Computed values

bare Si(100), with buckled dimers (p(2×2)) versus amorphous HfO2 with 6.7 OH per nm², initial uptake of Si2H6 with no inhibitor, precursor at 10 Pa / transition-state theory on rev-vdW-DF2//r2SCAN+rVV10 (no better than guessing on published processes) (remark: this method missed its lab check on sticking probabilities; first steps on ideal surfaces, not a film's selectivity; one patch of a glass that a learned potential made; this approach missed its lab check on selectivity) / log10 uptake rate ratio (bare Si to HfO2) at 400 °C: 4.1